First-principles data

CaMg$_{2}$Bi$_{2}$(0001)/GaAs(111)A heterojunction, fit 2
functional: r2SCAN+rVV10 with HSE06 band edges
valence offset (film less substrate): 0.733 eV
conduction offset (film less substrate): -0.00299 eV

P-3m1 SnS2(0001) on P-3m1 CaO2H2(0001)
functional: r2SCAN+rVV10 with HSE06 band edges
valence offset (film less substrate): -0.977 eV
conduction offset (film less substrate): -4.84 eV